r2SCAN+U+rVV10 gives C$_4$H$_{17}$MnN$_3$O$_{10}$S (P$\bar{1}$) an electron mass (along b) of 10 m_e. r²SCAN predicts that CsAgPtF$_6$ (P312) has an electron mass (in the ab plane) of 7.1 m_e and an electron mass (along c) of 15 m_e. r2SCAN+U gives BaInCrF6 (P3m1) an electron mass (in the ab plane) of 5.4 m_e and an electron mass (along c) of 7.6 m_e. r²SCAN predicts that LaAgW2O8 (C2/m) has an electron mass (at 5° from the normal to the bc plane) of 1.0 m_e, an electron mass (along b) of 2.5 m_e and an electron mass (at 5° from c) of 4.5 m_e. r²SCAN predicts that YScS3 (Pnma) has an electron mass (along c) of 0.93 m_e, an electron mass (along b) of 1.4 m_e and an electron mass (along a) of 2.4 m_e. r2SCAN+U+rVV10 gives FeC2O4·2H2O (C2/c) an electron mass (at 8° from [101]) of 2.8 m_e, an electron mass (along b) of 4.6 m_e and an electron mass (at 4° from [10−1]) of 5.7 m_e. r²SCAN predicts that Rb$_2$Pd$_3$ZrS$_6$ (Fmmm) has an electron mass (along c) of 0.74 m_e, an electron mass (along a) of 0.75 m_e and an electron mass (along b) of 1.5 m_e. r2SCAN+rVV10 predicts that RaSrBr$_4$ (R$\bar{3}$m) has an electron mass (in the ab plane) of 0.32 m_e and an electron mass (along c) of 0.33 m_e. r2SCAN+rVV10 gives Cs$_4$AuCl$_3$ (Cmmm) an electron mass (along c) of 0.57 m_e, an electron mass (along a) of 0.61 m_e and an electron mass (along b) of 2.6 m_e. r2SCAN+rVV10 gives Ca$_2$P$_2$S$_6$ (R$\bar{3}$) an electron mass (in the ab plane) of 0.63 m_e and an electron mass (along c) of 32 m_e. r2SCAN+rVV10 predicts that TlAlI$_4$ (P2$_1$/c) has an electron mass (at 22° from a) of 0.68 m_e, an electron mass (along [101]) of 1.3 m_e and an electron mass (along b) of 3.2 m_e. r2SCAN+U gives ZnMn$_4$O$_8$ (R$\bar{3}$m) an electron mass (in the ab plane) of 2.4 m_e.